Compound	Case	Method	Remark	Log10 of the uptake rate on W(110) over that on GaN (150 °C)	Log10 of the uptake rate on W(110) over that on GaN (250 °C)	Log10 of the uptake rate on W(110) over that on GaN (350 °C)
bare W(110) versus GaN(0001), with OH on three in four of the top Ga atoms and H2O on the rest	initial uptake of tetrakis(dimethylamido)hafnium with no inhibitor, precursor at 10 Pa	transition-state theory on r2SCAN+rVV10 (no better than guessing on published processes)	this method missed its lab check on sticking probabilities; first steps on ideal surfaces, not a film's selectivity; the slab has a lower form; this approach missed its lab check on selectivity; uptake on GaN may be too low; uptake on W(110) may be too high	0.9	2.6	3.8